Simulation summary

Crystal & Space group & Functional & Remark & Highest phonon wavenumber at q = 0 (without LO–TO splitting) [cm⁻¹] \\
\hline
Pb2 S1 Se1 & Pmm2, No. 25 & revPBE & without LO-TO splitting & 98 \\